{"compound": "KLiS", "space_group": "P63/mmc", "method": "DFT (PBEsol)", "formation enthalpy [eV/atom]": -1.20}
{"compound": "Al2Pb", "space_group": "I4/mmm", "method": "DFT (PBE)", "formation enthalpy [eV/atom]": 0.23}
{"compound": "MgScB4", "space_group": "Pmmm", "method": "DFT (PBEsol)", "formation enthalpy [eV/atom]": -0.52}
{"compound": "SnP", "space_group": "P-6m2", "method": "PET-OMAD-S (machine-learned potential)", "formation enthalpy [eV/atom]": 0.10}